{"formula": "otherwise clean Si(001)-2×1, with one P atom just under the site", "case": "reaction SiH3* → SiH2* + H* (decomposition of an adsorbed fragment; the group's H moves to a surface Si atom that is three or more bonds from its site, and its Si atom bonds to a surface Si atom that is two bonds from its site) at the two atoms of one dimer (Si-SiH3 and Si-H), 2.36 nm² cell", "xc": "RPBE//r²SCAN+rVV10", "remark": "not checked against measurements; a bare dimer is flat rather than buckled in some state", "reaction energy ΔE [eV]": -0.63, "ΔEr to the product at the lowest-energy site found [eV]": -0.95}